Calculated properties

1. Y3RhIr2ZnSn2 (Amm2): r²SCAN spectral position of the reflectivity minimum 580 nm, reflectance R(λ_dip) 44 %
2. CaSc6Se8 (Fm-3m): r²SCAN spectral position of the reflectivity minimum 660 nm, reflectance R(λ_dip) 5 %
3. LaZn2Al5 (Immm): r²SCAN spectral position of the reflectivity minimum 630 nm, reflectance R(λ_dip) 65 %
4. La2YBi3 (I4/mmm): r2SCAN+rVV10 spectral position of the reflectivity minimum 690 nm, reflectance R(λ_dip) 39 %
5. Ca4ZnIn2 (R-3m): r²SCAN spectral position of the reflectivity minimum 630 nm, reflectance R(λ_dip) 47 %
6. CaNiIn2 (Cmcm): r²SCAN spectral position of the reflectivity minimum 650 nm, reflectance R(λ_dip) 48 %
7. Ca3Ni2Rh2As4 (P-3m1): r²SCAN spectral position of the reflectivity minimum 670 nm, reflectance R(λ_dip) 40 %
8. La4Pd12Ge (Im-3m): r²SCAN spectral position of the reflectivity minimum 670 nm, reflectance R(λ_dip) 42 %
9. MgCu2P2 (P-3m1): r²SCAN spectral position of the reflectivity minimum 450 nm, reflectance R(λ_dip) 16 %
10. Sc8GeP3Te4 (R-3m): r²SCAN spectral position of the reflectivity minimum 460 nm, reflectance R(λ_dip) 33 %
11. YCu2Al (R-3m): r²SCAN spectral position of the reflectivity minimum 390 nm, reflectance R(λ_dip) 32 %
12. Sc8AsSe3S4 (R-3m): r²SCAN spectral position of the reflectivity minimum 480 nm, reflectance R(λ_dip) 17 %
13. B2 VFe: r²SCAN spectral position of the reflectivity minimum 580 nm, reflectance R(λ_dip) 45 %
14. Mg4PdSn2 (Cmmm): r²SCAN spectral position of the reflectivity minimum 700 nm, reflectance R(λ_dip) 53 %
15. RuB2 (Pmmn): r²SCAN spectral position of the reflectivity minimum 410 nm, reflectance R(λ_dip) 34 %
16. Mn2NiZn (P4mm): r²SCAN spectral position of the reflectivity minimum 740 nm, reflectance R(λ_dip) 50 %